ωB97X-D3(BJ) gives the TS for the homogeneous vapor-phase exchange of ligands that converts GeCl₄ and SiH₂Cl₂ into GeHCl₃ and SiHCl₃ (reaction path with spin multiplicity 1) a Si-Cl distance (forming bond) of 2.28 Å and a Mayer bond order of the developing silicon–chlorine bond of 0.71.
dielectric-dependent r2SCAN hybrid on r2SCAN geometries gives the Shockley partial with its Burgers vector at 90° to the dislocation line in AlAs in #216 (Burgers vector 1/6⟨112⟩, line along ⟨110⟩, glide plane (111), core structure: glide set, with the single-period reconstruction, dipole array with cores 20 Å apart) (remark: not checked against measurements; the cell has little or no gap, so it may not be converged; an electronic state is unsure) an average line energy of the Al- and As-terminated dislocation cores, sum of core, elastic strain and fault terms of 0.689 eV/Å.
PBE0-D3(BJ)//ωB97X-D3(BJ) gives the gas-phase dissociative electron attachment e⁻ + GaCl3(AsH3) → GaCl2(AsH3)⁻ + Cl (remark: not checked against measurements) a minimum energy thermochemically required for the reaction at 0 K of 1.50 eV.
rev-vdW-DF2 predicts that the Au_2 cluster on a 1T-HfS₂ monolayer (adsorbed without reacting with the surface) (remark: the same calculation in r2SCAN+rVV10 missed its lab check) has an energy of the heaped or upright form less the flat-lying form of -0.22 eV.
r2SCAN gives an O atom (bonded to 3 Ga; 3.34 Å from the defect) at an O vacancy (charge +2; the missing O was bonded to 1 In, 1 Ga and 1 Zn; nearest metals Zn at 2.4 Å, In at 2.9 Å, Ga at 3.2 Å, Ga at 3.3 Å and Ga at 3.4 Å) in amorphous mixed oxide of indium, gallium and zinc in the atomic proportions 1:3:2 (remark: such values missed their lab check; a learned potential made the glass) a nuclear quadrupole coupling constant C_Q of ¹⁷O of 5.57 MHz and an EFG tensor asymmetry of 0.78.
HSE06 on r2SCAN geometries predicts that an O atom (neighbours Ga at 1.89 Å (which has 3 O), Ga at 1.93 Å (5 O), Ga at 1.94 Å (4 O); 3.05 Å from the defect) at an O vacancy (charge +1; the missing O was bonded to 3 Ga; nearest metals Ga at 1.8 Å, Ga at 2.5 Å, Ga at 2.7 Å, In at 3.0 Å and Ga at 3.3 Å) in amorphous In-Ga oxide (In:Ga = 1:1) (remark: not checked against measurements; a learned potential made the glass; it may ionize in a larger cell; this form is never the stable one in HSE06) has an isotropic component of the ¹⁷O hyperfine tensor of -76.3 MHz, a smallest-magnitude principal value of the ¹⁷O hyperfine tensor of -68.7 MHz, a principal ¹⁷O hyperfine coupling constant of intermediate magnitude of -69.1 MHz and a ¹⁷O hyperfine principal value (largest in magnitude) of -91.2 MHz.
scalar-relativistic LDA gives a pair of neutral Ag and Re atoms in vacuum (lowest-energy electronic solution found, head-on encounter, energy as ECM) (remark: not checked against measurements) a distance of closest approach at 300 eV of 0.963 Å, a distance of closest approach at 1000 eV of 0.732 Å and a distance of closest approach at 3000 eV of 0.539 Å.
transition-state theory on optB88-vdW//r2SCAN+rVV10 predicts that bis(cyclopentadienyl)dimethylhafnium adsorbed on a full inhibitor layer of acetic acid (bound by AcOH + OH* → C2H3O2* + H2O; 6.7 per nm²) on amorphous HfO₂ with 6.7 OH/nm² (slab cell with a surface area of 1.19 nm²) (remark: not checked against measurements; one patch of a glass that a learned potential made; with estimated vibrations) has an Arrhenius E_des for intact molecular desorption at 250 °C of 0.90 eV, a log10 of the molecular desorption rate constant in s⁻¹ at 150 °C of 7.0, a log10 of the molecular desorption rate constant in s⁻¹ at 250 °C of 9.1 and a log10 of the molecular desorption rate constant in s⁻¹ at 350 °C of 10.5.
r2SCAN+rVV10 gives layered hexagonal (held flat) ZnO with Mg on 66.7% of the cation sites (clamped to the wurtzite phase's (0001) plane at -1% biaxial strain, one quasi-random Mg32Zn16O48 cell) a V/N_cation of 20.44 Å^3, a c/a of 1.408 and a mean biaxial stress (tension positive) of -28.6 GPa.
r2SCAN+rVV10 predicts that a gain peak (mostly the rock of CH3 bonded to N) in the infrared difference spectrum (after less before, reacting groups only, field normal to the surface, 20 cm-1 line width) of the step O-H* + Hf(NEtMe)4 → O-Hf(NEtMe)3* + HNEtMe on Si(100)-(2×1) surface made up of H–Si–Si–OH dimers with all OH groups on one side of the row (A_cell = 1.2 nm²) (remark: the product may have lower forms) has a ν̃_harm of 1255 cm⁻¹.
r2SCAN+rVV10 gives the band of the antisymmetric N-H stretch of weakly hydrogen-bonded NH2 bonded to Si (3 modes per cell) at the reacting site before the step N-H* + Hf(OMe)4 → N-Hf(OMe)3* + MeOH on (0001) surface of β-Si₃N₄ bearing 6.0 NH₂ and 6.0 NH per square nanometer (A_cell = 1.5 nm²) an average length of the stretching bonds of 1.011 Å, a bond-parallel Cartesian force constant k∥ between the two bonded atoms of 41.8 eV/Å² and a hydrogen-bonded H···N separation of 2.24 Å.
HSE06 ΔSCF on r2SCAN geometries gives a Ga atom (neighbours O at 1.81, 1.81 and 1.87 Å; H at 1.66 Å; nearest metal Zn at 3.03 Å; 1.66 Å from the defect) at an O vacancy holding one H (charge +1; as H on metal; the missing O was bonded to 2 In and 1 Ga; nearest metals Ga at 2.0 Å, In at 2.1 Å, In at 2.7 Å, Ga at 3.0 Å and Zn at 3.3 Å) in amorphous InGaZnO4 of low density (5.53 g/cm³) (remark: not checked against measurements; a learned potential made the glass; without the cell's charged background, about 0.2 eV higher per unit of positive charge) a ΔBE(Ga 2p) relative to the Ga mean in the defect-free film of 0.15 eV.
rev-vdW-DF2 predicts that cyclo[CH(SiI3)CHCHCHCH] adsorbed on Si-terminated C49-TiSi2(021) (axes a < c < b) has a d_min(C–Si), adsorbate C to surface Si of 1.99 Å, a longest I-Si bond length in the adsorbate of 2.47 Å, a r(Si–C) within the adsorbate of 1.90 Å and a longest C-C bond length in the adsorbate of 1.55 Å.
r2SCAN gives a Zn atom (bonded to 4 O; 3.59 Å from the defect) at an O vacancy holding one H (charge -1; as H on metal; the missing O was bonded to 2 In and 2 Zn; nearest metals Zn at 1.8 Å, In at 2.0 Å, Zn at 2.3 Å, In at 2.7 Å and In at 3.7 Å) in amorphous In-Ga-Zn oxide (In:Ga:Zn = 5:1:6) (remark: such values missed their lab check; a learned potential made the glass; it may ionize in a larger cell; metals trap two of the electrons, and in HSE06 such forms are almost never as stable as charge +1) a C_Q(⁶⁷Zn) of -12.0 MHz and an EFG tensor asymmetry of 0.70.
r2SCAN+rVV10//rev-vdW-DF2 gives HF on the Ru/Si-terminated CsCl-type RuSi(110) surface (remark: the same calculation in rev-vdW-DF2 missed its lab check on binding energies) a ΔG_ads (harmonic approximation, 200 °C, 10 Pa) of 0.68 eV, a ΔG_ads (harmonic approximation, 300 °C, 10 Pa) of 0.85 eV and a ΔG_ads (harmonic approximation, 400 °C, 10 Pa) of 1.03 eV.
DD-PBE0 on HSE06 geometries predicts that Ti on Si's site next to a vacancy of C in 4H-SiC in P63mc (4H polytype, charge +1, spin 1/2, on the hexagonal site of C and the quasi-cubic site of Si, about Cs symmetry, nucleus: Ti with 3 C at 2.00 to 2.13 Å, part of the defect and with the most spin) (remark: transition-metal guests' couplings missed their lab check; the orbital term is left out, and may be large) has an anisotropic HFCC b(⁴⁷Ti) in A∥ = A_iso + 2b of 6.58 MHz.